First-principles data

With optB88-vdW, we obtain for trigonal ReTiS₄ (P-3m1) (remark: doubtful: it includes the strain energy of another functional's geometry) a ΔEf of -0.94 eV per atom.
With SevenNet-0+D3(BJ) (machine-learned potential), we obtain for trigonal LiRbS₂ (P3m1) a cell volume per atom of 25.9 Å3/atom.